Calculated properties

HgV₄O₁₀ [C2/m] by r2SCAN+U -> B0 68 GPa
K₂MgZn₂Se₄ [C2/m] by r2SCAN+rVV10 -> average Bader charge of K 0.81 e, average Bader charge of Mg 1.68 e, average Bader charge of Zn 0.77 e, average Bader charge of Se -1.21 e